DFT results

r2SCAN meta-GGA predicts that Co1 Sc3 (space group Pnma, no. 62) has a g(EF) of 0.99 per eV per atom.
r2SCAN meta-GGA gives Fe3 Mo5 N8 (space group C2/m, no. 12) an orbital-resolved DOS at EF for Fe 3d (eV⁻¹ per Fe atom) of 0.36, an orbital-resolved DOS at EF for Mo 4d (eV⁻¹ per Mo atom) of 0.31 and an orbital-resolved DOS at EF for N 2p (eV⁻¹ per N atom) of 0.050.
r2SCAN meta-GGA gives cubic perovskite barium ruthenium trioxide (space group Pm3̄m, no. 221) a magnitude of CQ(O) of 7.15 MHz and a highest NQR transition frequency for O of 2.15 MHz.
r2SCAN meta-GGA predicts that Au1 In2 Pd5 (space group Pbam, no. 55) has an absorptive part of the interband relative permittivity at 0.5 eV of 26, an absorptive part of the interband relative permittivity at 0.75 eV of 23, an absorptive part of the interband relative permittivity at 1 eV of 25, an absorptive part of the interband relative permittivity at 1.25 eV of 32, an absorptive part of the interband relative permittivity at 1.5 eV of 41 and an absorptive part of the interband relative permittivity at 2 eV of 27.
r2SCAN meta-GGA gives Ca2 Ga1 Pd2 (space group Immm, no. 71) an unscreened plasma frequency of 4.42 eV, a r.m.s. Fermi speed of 6.20 ×10⁵ m/s, a ρ0λ product of 17.5 ×10⁻¹⁶ Ω m², a lowest free-carrier plasma energy of 2.62 eV, a largest intraband plasma frequency of 6.41 eV and a ρλ along the most favorable axis of 9.39 ×10⁻¹⁶ Ω m².
r2SCAN meta-GGA predicts that Ag1 Au1 Sr6 (space group P3̄1c, no. 163) has a Sr-site Vzz of -4.76 ×10²¹ V/m², a (Vxx − Vyy)/Vzz at the Sr site of 0.38, a magnitude of CQ(Sr) of 35.1 MHz, a highest NQR transition frequency for Sr of 5.79 MHz, an Ag-site Vzz of 0.93 ×10²¹ V/m² and a (Vxx − Vyy)/Vzz at the Ag site of 0.00.
r2SCAN meta-GGA predicts that As4 Au1 La2 Rh3 (space group P4̄m2, no. 115) has a reflectance at 450 nm of 42 %, a reflectance at 550 nm of 42 %, a reflectance at 633 nm of 42 % and a reflectance at 650 nm of 43 %.
r2SCAN meta-GGA predicts that Al1 Mn1 Pt1 Rh1 (space group I4̄m2, no. 119) has a second-order elastic constant C11 of 294 GPa, a second-order elastic constant C12 of 125 GPa, a second-order elastic constant C13 of 172 GPa, a second-order elastic constant C33 of 258 GPa, a second-order elastic constant C44 of 113 GPa and a second-order elastic constant C66 of 107 GPa.
r2SCAN meta-GGA gives Ho3 Rh9 Si2 Sn3 (space group P6̄2m, no. 189) a g(EF) of 0.18 per eV per atom.
r2SCAN+rVV10 gives C₄H₁₁NO₂S (space group Pmn2₁, no. 31) a me* along a of 0.61 m₀, an electron effective mass along the c axis of 1.1 m₀ and a me*[010] of 2.8 m₀.
r2SCAN meta-GGA gives Al1 Ca1 Ni1 (space group Pnma, no. 62) a small-sphere absorption in water over the 400–700 nm range of 21 μm²/μm³ and a small-sphere absorption in water over the 700–1350 nm range of 5.5 μm²/μm³.
r2SCAN+rVV10 predicts that BiSbF8 (space group P21/m) has an effective hole mass for density of states calculations of 6.5 m₀, an effective density of states in the valence band at 300 K of 4.1e+20 cm⁻³ and an energy spacing of the two uppermost valence bands of 0.70 eV.
r2SCAN+rVV10 gives Cu2 Ga1 Sn1 Te4 (space group I4̄2m, no. 121) a small-sphere absorption in water over the 400–700 nm range of 9.2 μm²/μm³ and a small-sphere absorption in water over the 700–1350 nm range of 4.9 μm²/μm³.
r2SCAN+rVV10 gives Tl2GeSe3 (space group P-1) a second-order elastic constant C45 of 0.8 GPa, a second-order elastic constant C46 of -0.5 GPa and a second-order elastic constant C56 of -0.1 GPa.
r2SCAN meta-GGA gives Ir1 Nb1 Zn2 (space group F4̄3m, no. 216) a bulk elastic modulus of 197 GPa.
r2SCAN meta-GGA gives Ba2 Ca1 O6 Os1 (space group Fm3̄m, no. 225) an average osmium spin moment with its induced spin polarisation included of 1.97 μ_B.